Simulation summary

rock-salt MgSe in Fm-3m, at 2 GPa by r2SCAN -> calculated minimum vertical band gap 3.652 eV [observed: MgSe (zincblende, F-43m) at ambient pressure: band gap 4.0 eV]
monoclinic Zn2Sn2As3P in C2 by vdW-DF-cx -> formation enthalpy -0.12 eV atom⁻¹
tetragonal CrPt2In in P4/mmm by v2-sregTM -> largest local spin magnetic moment μ_spin 3.553 μ_B
tetragonal Al5PBi2Sb2 in I-4m2 by HSE06 -> calculated bandgap energy 0.95 eV